First-principles data

AlN, substitutional O on the N site (ON), charge 0, spin 1/2, about Cs symmetry, nucleus: Al with 1 O at 1.85 Å and 3 N at 1.86 to 1.89 Å, 3.21 Å from the atom with the most spin / DD-PBE0 on HSE06 geometries (remark: this charge is never the stable one; the isotropic part lacks core polarization) / a_iso(²⁷Al) 24.5 MHz / axial part b of the aluminum-27 hyperfine interaction (A∥ = A_iso + 2b) 1.68 MHz
α-Al2O3 [R-3c], F–vacancy complex (FO–VO), charge 0, spin 1/2, about C1 symmetry, nucleus: Al with 3 O at 1.87 to 2.05 Å, with the most spin / HSE06 (remark: the isotropic part lacks core polarization) / a_iso(²⁷Al) 95.3 MHz / axial part b of the aluminum-27 hyperfine interaction (A∥ = A_iso + 2b) 33.2 MHz